{"compound": "Tl2Zn(SO4)2·6H2O", "space_group": "P21/c", "system": "(010) surface, ending in O over H", "method": "DFT (r2SCAN)", "filled surface-state position with respect to the VB maximum [eV]": 0.19, "tensile surface stress τ averaged over in-plane directions [N/m]": 0.1}
{"compound": "RbCdBr3", "space_group": "Pnma", "system": "(011) surface, ending in Br over Cd", "method": "r2SCAN+rVV10", "filled surface-state position with respect to the VB maximum [eV]": 0.23, "tensile surface stress τ averaged over in-plane directions [N/m]": 0.1}
{"compound": "Cr1 O6 Y2", "space_group": "C2/c, No. 15", "system": "(001) slab, outermost layer YO, subsurface O", "method": "DFT (r2SCAN)", "filled surface-state position with respect to the VB maximum [eV]": 0.59, "tensile surface stress τ averaged over in-plane directions [N/m]": 0.4}
{"compound": "Mn1 Na2 O8 S2", "space_group": "C2/c, No. 15", "system": "(11-1) slab, outermost layer Na, subsurface O, O and SO2", "method": "r2SCAN+U", "filled surface-state position with respect to the VB maximum [eV]": 0.11, "depth of empty surface states below the conduction band minimum [eV]": 0.35, "tensile surface stress τ averaged over in-plane directions [N/m]": 0.7}
{"compound": "Co1 O4 Sb2", "space_group": "P4_2/m, No. 84", "system": "(210) slab, outermost layer a half layer of Co, subsurface SbO2", "method": "r2SCAN+U", "filled surface-state position with respect to the VB maximum [eV]": 0.23, "tensile surface stress τ averaged over in-plane directions [N/m]": 0.1}
{"compound": "C6H8Cl2O4Pb2", "space_group": "P21/c", "system": "(001) surface, ending in Cl (out of HOCl) over PbH (out of PbHCO), half a plane of H, HCl (out of HOCl), O (out of HOCl), half a plane of H, CO (out of PbHCO), C, C, C, C, PbHCO, 2 H, HOCl, HO (out of HOCl) and 2 H", "method": "r2SCAN+rVV10", "filled surface-state position with respect to the VB maximum [eV]": 0.94, "depth of empty surface states below the conduction band minimum [eV]": 0.62, "tensile surface stress τ averaged over in-plane directions [N/m]": 0.0}
{"compound": "Mg1 O6 V1 Y2", "space_group": "P2_1/c, No. 14", "system": "(111) slab, outermost layer 3 O, subsurface O", "method": "r2SCAN+U", "filled surface-state position with respect to the VB maximum [eV]": 0.26, "tensile surface stress τ averaged over in-plane directions [N/m]": 0.7}
{"compound": "Ba1 Fe1 H8 Mg2", "space_group": "P-3m1, No. 164", "system": "(10-11) slab, outermost layer a half layer of Ba, subsurface 2 H", "method": "DFT (r2SCAN)", "filled surface-state position with respect to the VB maximum [eV]": 0.19, "tensile surface stress τ averaged over in-plane directions [N/m]": -0.1}
{"compound": "Se4 Sn5", "space_group": "P2_1/c, No. 14", "system": "(001) slab, outermost layer Sn, subsurface Se", "method": "r2SCAN+rVV10", "filled surface-state position with respect to the VB maximum [eV]": 0.13, "tensile surface stress τ averaged over in-plane directions [N/m]": 0.0}
{"compound": "Ba1 Ca1 O7 V2", "space_group": "Pnma, No. 62", "system": "(101) slab, outermost layer 2 O, subsurface Ca", "method": "DFT (r2SCAN)", "filled surface-state position with respect to the VB maximum [eV]": 1.22, "depth of empty surface states below the conduction band minimum [eV]": 0.16, "tensile surface stress τ averaged over in-plane directions [N/m]": -0.1}
{"compound": "Ca2NBr", "space_group": "R-3m", "system": "(10-14) surface, ending in Ca over NBr", "method": "DFT (r2SCAN)", "filled surface-state position with respect to the VB maximum [eV]": 0.14, "tensile surface stress τ averaged over in-plane directions [N/m]": 1.2}
{"compound": "Sm3MnGaS7", "space_group": "P63", "system": "(11-20) surface, ending in Sm over SmS2", "method": "DFT (r2SCAN)", "remark": "4f levels left out", "filled surface-state position with respect to the VB maximum [eV]": 0.12, "tensile surface stress τ averaged over in-plane directions [N/m]": 0.2}
{"compound": "F3 Sc1", "space_group": "Pm-3m, No. 221", "system": "(100) slab, outermost layer a half layer of F, subsurface ScF2", "method": "DFT (r2SCAN)", "filled surface-state position with respect to the VB maximum [eV]": 1.05, "tensile surface stress τ averaged over in-plane directions [N/m]": 0.4}
{"compound": "Ba2TiS4", "space_group": "Pnma", "system": "(100) surface, ending in S (out of BaS) over Ba (out of BaS), Ba, 2 S, S, Ti, Ti, S, 2 S, Ba, BaS, BaS and Ba", "method": "r2SCAN+rVV10", "filled surface-state position with respect to the VB maximum [eV]": 0.11, "tensile surface stress τ averaged over in-plane directions [N/m]": 0.6}
{"compound": "H3 K1 N1 O3 P1", "space_group": "P2_1/c, No. 14", "system": "(001) slab, outermost layer K, subsurface O", "method": "DFT (r2SCAN)", "filled surface-state position with respect to the VB maximum [eV]": 0.21, "tensile surface stress τ averaged over in-plane directions [N/m]": 0.0}
{"compound": "B1 H6 Li2 N1", "space_group": "R-3, No. 148", "system": "(02-21) slab, outermost layer H, subsurface 2 H", "method": "DFT (r2SCAN)", "filled surface-state position with respect to the VB maximum [eV]": 0.72, "tensile surface stress τ averaged over in-plane directions [N/m]": -0.1}